crystal, space group, functional, formation energy [eV/atom]
AlBSb2, R3m, PET-OMAD-S (machine-learned potential), 0.31